Computed values

formula, system, method, remark, initial-state O 1s core-level binding energy shift relative to the O average in the defect-free film [eV], initial-state O 1s core-level binding energy shift relative to the same atom in the defect-free structure [eV]
a-InGaZnO4 at a low density of 5.24 g/cm³, "O atom (bonded to 2 Ga and 1 Zn; 3.06 Å from the defect) at an O vacancy (charge +2; the missing O was bonded to 2 Ga and 1 Zn; nearest metals Zn at 2.8 Å, Ga at 3.0 Å, Ga at 3.1 Å, Ga at 3.1 Å and Zn at 3.1 Å)", DFT (r2SCAN), "not checked against measurements; a learned potential made the glass; includes a lasting rearrangement of the glass; without the cell's charged background, about 0.2 eV higher per unit of positive charge; with the core hole its sign may differ", 0.55, -0.17